Computed values

| crystal | space group | functional | current spin polarization P (majority minus minority) [%] | lowest intraband plasma frequency over all polarization directions [eV] | ħω_p (largest principal component) [eV] | resistivity–MFP product [10⁻¹⁶ Ω m²] | ρλ along the best axis [10⁻¹⁶ Ω m²] | worst-axis ρλ product [10⁻¹⁶ Ω m²] |
|---|---|---|---|---|---|---|---|---|
| orthorhombic SrPd | Cmcm, No. 63 | r²SCAN | 0.00 | 1.84 | 2.15 | 61.0 | 46.0 | 81.7 |